We ran binary-encounter-Bethe (BEB) theory on Hartree-Fock orbitals with an ωB97M-V threshold on gaseous Al(allyl) (name: (allyl)aluminium) (remark: not checked against measurements) and found that its maximum total ionisation cross section by electron impact is 11.2 Å² and its electron energy E_max at peak ionization cross section is 61 eV. When Li on Zn's site next to a vacancy of In in InGaZnO4 (P2/m) (with its cations ordered, on the In site with 6 O neighbours at a mean 2.19 Å, net spin 2 μB at charge 0 and 1 μB at charge -1) is calculated with DD-r2SCAN (remark: the same atoms are lower as another defect), the generalized coordinate change ΔQ, charge states 0/-1 is 3.10 amu^½ Å and the maximum atomic displacement between charge states 0 and -1 is 0.21 angstrom. We ran rev-vdW-DF2 on the dissociation of adsorbed N2H4 to adsorbed NH2NH and H on Ru(0001) with 1.9 preadsorbed acetylacetonate ligands per nm² (1.59 nm² cell, acac: acetylacetonate) (remark: this method missed its lab check on clean surfaces' barriers; the barrier may be far too high, as the path may not begin at the reactant's lowest pose; the clean surface's cell may differ in width) and found that its transition-state destabilisation relative to the clean surface, both energies referenced to the gas (positive = less stable) is 0.03 eV. When an Al_{Si}-N_{Si} pair in c-Si (in its lowest form at each charge) is calculated with r²SCAN, the relaxation volume in charge state -1 with the Fermi level at the valence band maximum is -14.3 Å^3, the trace of the relaxation volume tensor for q = -1, E_F at the CBM is -11.4 Å^3, the biaxial strain coefficient of the defect formation energy ((001) plane, tensile positive), lowest value over all orientations, charge state -1, Fermi energy at the valence-band edge is 92 meV/%, the biaxial strain coefficient of the defect formation energy ((001) plane, tensile positive), highest value over all orientations, charge state -1, Fermi energy at the valence-band edge is 143 meV/%, the strain derivative of the defect formation energy for uniaxial stress along [110] (tensile strain positive), charge state -1, E_F at the VBM, minimum over defect orientations is -12 meV/% and the strain coefficient of the formation energy (tension positive) for uniaxial loading along [110] with free lateral relaxation, most positive over orientations, charge -1, Fermi level at E_V is 114 meV/%. We ran DD-r2SCAN on the point defect K_{i} in low quartz (SiO2) (net spin 1 μB at charge 0 and 0 μB at charge -1, in a metastable form at charge 0) (remark: one charge is never the lowest (negative U); such values missed their lab check) and found that its emission linewidth at 0 K for electron capture by the 0 charge state is 0.56 eV and its emission linewidth at 0 K for hole capture by the -1 charge state is 0.71 eV. We ran HSE06 ΔSCF on r2SCAN+rVV10 geometries on a Si atom (bonded to O and 3 C) of intact adsorbed SiMe3(OEt) on (-111)-oriented monoclinic HfO2 after surface hydroxylation (2.3 × 10¹⁴ terminal and 2.3 × 10¹⁴ bridging OH groups/cm²) (coverage 0.76 per nm²) (remark: its lab check passed, but had no case like this) and found that its binding energy E_b of the silicon 2p3/2 level with respect to the vacuum level of the surface without adsorbates (calibrated to one measured line) is 106.45 eV. When an adlayer of vtms on Al-terminated θ-CuAl2(001) (1.46 nm² cell, vtms: vinyltrimethylsilane, SiC5H12) is calculated with optB88-vdW//rev-vdW-DF2 (remark: not checked against measurements; the surface itself rearranges; a forced packing, past saturation), the average E_ads at 3.4 adsorbates/nm², negative for exothermic adsorption is -1.25 eV, the average E_ads at 4.1 adsorbates/nm², negative for exothermic adsorption is -0.63 eV and the average E_ads at 5.5 adsorbates/nm², negative for exothermic adsorption is 1.89 eV. When benzenethiol adsorbed on W (110), bare (1.13 nm² cell) is calculated with transition-state theory on optB88-vdW//r2SCAN+rVV10 (remark: not checked against measurements), the activation energy for molecular desorption from the Arrhenius equation at 250 °C is 2.99 eV, the log10(k_des/s⁻¹) for molecular desorption at 150 °C is -15.5, the log10(k_des/s⁻¹) for molecular desorption at 250 °C is -8.7, the log10(k_des/s⁻¹) for molecular desorption at 350 °C is -4.1 and the log10(k_des/s⁻¹) for molecular desorption at 450 °C is -0.8. When a C atom (bonded to 2 F and C, and to Cu of the surface; one of 2 alike) of intact adsorbed C2F4 on bare (111)-oriented copper surface (coverage 1.14 per nm²) is calculated with r2SCAN ΔSCF on r2SCAN+rVV10 geometries (remark: its lab check passed, but had no case like this), the C 1s binding energy (referenced to the Fermi level, calibrated to one measured line) is 286.76 eV. When the etch step (*Ge)2(*GeH)GeH + H2(g) → (*Ge)2GeH2 + *GeH2 (H2 breaking the Ge-Ge dimer bond) on H-Ge(100) surface (2×1, 1 H on each dimer atom) (1.28 nm² cell) is calculated with r2SCAN+rVV10 (remark: not checked against measurements), the pre-reaction adsorption energy (negative = favorable) is -0.01 eV and the energy change on forming the product from the separated reactants is 0.02 eV. When SiH2Br2/Mo3Si(110) (Si-terminated) is calculated with detailed balance with unit sticking on r2SCAN+rVV10//rev-vdW-DF2 (remark: the same calculation in rev-vdW-DF2 missed its lab check on binding energies; some starts fell apart, so it may be short-lived), the log10(k_des/s⁻¹) at 200 °C is -1.4, the log10(k_des/s⁻¹) at 300 °C is 1.8 and the log10(k_des/s⁻¹) at 400 °C is 4.0. When the reaction O-H* + Ru(EtCp)2 → O-Ru(EtCp)* + EtCpH (Ru(EtCp)2 = bis(ethylcyclopentadienyl)ruthenium) on β-Si3N4(0001) surface terminated with 6.0 OH nm⁻² and 6.0 NH nm⁻² (1.50 nm² cell) is calculated with r2SCAN+rVV10 (remark: the slab has a lower form), the H–C separation at the saddle point for the bond that forms is 1.11 angstrom, the Ru–O separation at the saddle point for the bond that forms is 3.04 angstrom, the d_TS(O–H) of the bond cleaved in the reaction is 2.07 angstrom, the smallest of the 5 scissile ruthenium–carbon bond distances at the transition state is 2.18 angstrom, the longest ruthenium–carbon distance in the transition state among the 5 such bonds broken in the reaction is 2.48 angstrom and the lower bound on the imaginary frequency along the reaction coordinate at the transition state is 93 cm-1. We ran r2SCAN+rVV10//rev-vdW-DF2 on the reaction AlH2(N(CH3)2)* → AlH(N(CH3)2)* + H* on Al-terminated γ-TiAl(110) (remark: the same calculation in rev-vdW-DF2 missed its lab check; the saddle is mainly another motion than the bond's breaking; the slab's lower magnetic state isn't used) and found that its forward activation barrier from the adsorbed reactant is 0.14 eV and its E_TS relative to the gas-phase reactant is -2.41 eV. We ran PBEsol + Landauer transport on interstitial O at the asymmetric 35.4° grain boundary (1 -4 1)/(-11 -4 5) (Σ27) in bcc Mo (site ranked 2 of 87 from the most stable by a learned potential, 0.79 solute atoms per nm²) (remark: the same calculation in r2SCAN missed its lab check on pure metals' clean boundaries; the solute changed the boundary's structure) and found that its solute contribution to the specific grain boundary resistance is 0.054 fΩ m², its resistance-area product is 0.963 fΩ m², its average reflection probability R for electrons incident from the (1 -4 1) grain is 55.1 %, its average reflection probability R for electrons incident from the (-11 -4 5) grain is 54.5 % and its ballistic Landauer conductance per unit area is 0.5693 ×10¹⁵ S/m². When a 4-layer stack of H-MoTe2 in AbA CaC BcB CbC stacking (sites lettered from the bottom, anions in capitals) is calculated with rev-vdW-DF2 (remark: not checked against measurements), the separation of the closest atomic planes of layers 1 and 2 (numbered bottom to top) is 3.441 angstrom, the separation of the closest atomic planes of layers 2 and 3 (numbered bottom to top) is 3.445 angstrom and the separation of the closest atomic planes of layers 3 and 4 (numbered bottom to top) is 3.404 angstrom. When Ba-doped polar orthorhombic ZrO2 (Pca2₁) with Ba on 3.12% of cation sites and charge-compensating vacancies on 1.56% of O sites ((001) film at -2% biaxial strain, one quasi-random Zr31BaO63 cell, uniform polarization reversal with oxygen crossing the cation planes, through Pbcm) is calculated with HSE06 on r2SCAN+rVV10 geometries, the theoretical electronic band gap (at the transition state) is 5.0 eV. When the NH adsorbate on the silicon-terminated (111) face of CoSi2 already covered by 16.1 additional silicon atoms per square nanometer (1.12 nm² cell) is calculated with RPBE//rev-vdW-DF2 (remark: the same calculation in rev-vdW-DF2 missed its lab check on clean surfaces), the ΔE_f [NH3(g)/H2(g) reference] is 1.06 eV and the ΔΔE_ads vs. clean surface (positive = weaker binding) is 0.40 eV. We ran HSE06 on r2SCAN geometries on a Ga atom (bonded to 5 O; 3.91 Å from the defect) at an O vacancy holding one H (charge +1; as H on metal; the missing O was bonded to 4 In; nearest metals In at 2.0 Å, In at 2.3 Å, In at 2.5 Å, In at 2.7 Å and In at 3.6 Å) in non-crystalline In–Ga–Zn oxide with [In]:[Ga]:[Zn] = 2:1:1 (remark: such values missed their lab check; a learned potential made the glass) and found that its ⁷¹Ga quadrupole coupling C_Q (eQV_zz/h) is 10.1 MHz. When dissociative ionization of gaseous CH2=CF to C2HF⁺ + H + 2e⁻ by electron impact (parent molecule: 1-fluorovinyl radical) is calculated with PBE0-D3(BJ)//ωB97X-D3(BJ) (remark: not checked against measurements), the thermodynamic energy threshold E_thr at 0 K is 13.27 eV. When Fe on Cd's site at the I2 stacking fault on (0001) in CdSe (P63mc) (charge +1) is calculated with r²SCAN, the net atomic charge of Fe from Bader analysis, site nearest the fault plane is 1.14 e, the nearest-neighbor distance of Fe on the site nearest the fault plane is 2.434 angstrom, the Bader charge of Fe far from the fault is 1.14 e and the nearest-neighbor distance of Fe far from the fault is 2.43 angstrom. We ran r2SCAN-D4//ωB97X-D3(BJ) on the gas-phase dissociative electron attachment e⁻ + Nb(NtBu)H → Nb(NtBu)⁻ + H (remark: not checked against measurements) and found that its thermodynamic energy threshold E_thr at 0 K is 2.07 eV. When hexafluorobutadiene adsorbed on bare AlN(10-10) (coverage 1.08 per nm², reacted: split into 3 × F (on Al) and C4F3 (on Al and N), 3 C-F bonds opened) is calculated with HSE06-D3//r2SCAN+rVV10 (remark: not checked against measurements; other products may be lower), the reactive adsorption energy from the gas (negative if exothermic) is -9.43 eV. When F on O's site in monoclinic ZrO2 (P21/c) (charge 0, spin 1/2, on the O site with 3 Zr at a mean 2.09 Å, about C1 symmetry, nucleus: Zr with 6 O at 2.09 to 2.29 Å and 1 F at 2.22 Å, with the most spin) is calculated with r2SCAN on HSE06 geometries (remark: not checked against measurements), the ⁹¹Zr quadrupole coupling constant C_Q is -23.1 MHz. When an H atom (neighbours Ga at 1.61 Å (which has 3 O); nearest O at 2.55 and 2.64 Å) at an O vacancy holding one H (charge 0; as H on metal; the missing O was bonded to 1 In and 2 Ga; nearest metals Ga at 1.9 Å, In at 2.6 Å, Ga at 2.7 Å, In at 3.0 Å and In at 3.6 Å) in amorphous In-Ga-Zn oxide (In:Ga:Zn = 1:2:1) is calculated with r²SCAN (remark: not checked against measurements; a learned potential made the glass; this form is never the stable one in HSE06), the ¹H isotropic hyperfine coupling constant is 29.3 MHz, the ¹H A-tensor principal value (smallest by absolute value) is 24.2 MHz, the principal value of A(¹H) with the second-largest magnitude is 24.4 MHz and the ¹H HFCC (largest-magnitude principal component) is 39.5 MHz. We ran r2SCAN+rVV10//PBE0-D3(BJ) on the gas-phase reaction Mo(PhMe)2 → Mo(cyclo[C(CH2)CHCHCHCHCH])(PhMe) + H (remark: not checked against measurements) and found that its reaction enthalpy at 298 K is 345.8 kJ mol⁻¹. We ran r2SCAN on HSE06 geometries on the point defect Fe_{Al} in alpha-Al2O3 (R-3c) (charge -1, spin 2, about C1 symmetry, nucleus: Fe with 6 O at 1.95 to 2.16 Å, part of the defect and with the most spin) and found that its net spin within the atom's Voronoi cell is 3.609 electrons. We ran r2SCAN+rVV10 on a freestanding Hf0.5Zr0.5O2 membrane with (-111) faces and 5 cation layers, derived from the monoclinic P21/c polymorph (Hf and Zr in alternate planes, with 4 × (O added as a peroxide) on each face per 44 Å² cell) (remark: not checked against measurements) and found that its average nearest-neighbour bond length in cation plane 1 starting from the higher-vacuum-level face is 2.139 angstrom, its average nearest-neighbour bond length in cation plane 2 starting from the higher-vacuum-level face is 2.136 angstrom, its average nearest-neighbour bond length in cation plane 3 starting from the higher-vacuum-level face is 2.136 angstrom, its average nearest-neighbour bond length in cation plane 4 starting from the higher-vacuum-level face is 2.135 angstrom and its average nearest-neighbour bond length in cation plane 5 starting from the higher-vacuum-level face is 2.144 angstrom. We ran r2SCAN + T-matrix and Boltzmann transport on the point defect W_{i} in zincblende GeSi (ordered model, neutral, 1e20 defects/cm³) (remark: this method missed its lab check; the real, disordered material conducts heat much less well) and found that its lattice thermal conductivity κ_L at 200 K is 44.1 W/mK, its lattice thermal conductivity κ_L at 400 K is 27.1 W/mK and its lattice thermal conductivity κ_L at 600 K is 21.2 W/mK. When the aqueous-phase reaction of HF with SiH2(OSiH3)–OSiH3 (hydrogen silsesquioxane cluster model) that breaks the Si–O bond (3 further explicit waters, etchant at 1 mol/L, associative path) is calculated with DLPNO-CCSD(T)/CBS//B3LYP-D4 plus ωB97M-V/SMD solvation (remark: this method missed its lab check), the activation free energy at 25 °C (largest rise from the reactants or any earlier minimum) is 65.8 kJ mol⁻¹ and the log10 k (Eyring, per bond, k in s⁻¹, 25 °C, 1 M etchant) is 1.3. We ran HSE on the point defect V_{In} in c-In2O3 (charge 0, spin 1/2, on the In site with 6 O at a mean 2.19 Å, about C2 symmetry, nucleus: In with 6 O at 2.07 to 2.28 Å, 4.43 Å from the atom with the most spin, mean of 2 alike) (remark: the isotropic part lacks core polarization) and found that its A_iso(¹¹⁵In) is -2.07 MHz and its axial component of the ¹¹⁵In hyperfine tensor, (A∥ − a_iso)/2 is 0.15 MHz. When the reaction SiH2* → SiH* + H* on Ni(111) is calculated with RPBE//rev-vdW-DF2 (remark: not checked against measurements), the reaction energy E_rxn, non-interacting separate adsorbates is -0.28 eV. We ran ωB97M-V/SMD//B3LYP-D4 with 12 explicit outer waters on aqueous [Ni(C2F3O2)(H2O)5]⁺ (octahedral, triplet, ligand bound by 1 carboxyl O; ligand, in any protonation state: trifluoroacetate) and found that its sum of IAO charges on the outer-shell water molecules is 0.34 e.